At the DFT (r2SCAN) level, BAs:Be (F-43m, [Be] = 2.3×10²¹ cm⁻³, 6.25% of the B sublattice) (neutral dopant in a -43m configuration, repeated periodically, cell clamped at the dopant-free r2SCAN lattice) (remark: not checked against measurements) shows a mean nearest-neighbor distance of Be of 2.138 Å, a displacement of Be from the lattice site of 0.00 Å and a mean nearest-neighbor distance of the replaced atom in the undoped host of 2.072 Å.
According to DFT (r2SCAN), beryllium-doped InAlP2 (P-4m2) containing 3.4×10²⁰ cm⁻³ of substitutional Be_In (3.12% of that sublattice) (ordered alloy, periodic dopants (q = 0, site sym. -42m), undoped r2SCAN cell) (remark: not checked against measurements) has a mean nearest-neighbor distance of Be of 2.263 Å, a displacement of Be from the lattice site of 0.00 Å and a mean nearest-neighbor distance of the replaced atom in the undoped host of 2.538 Å.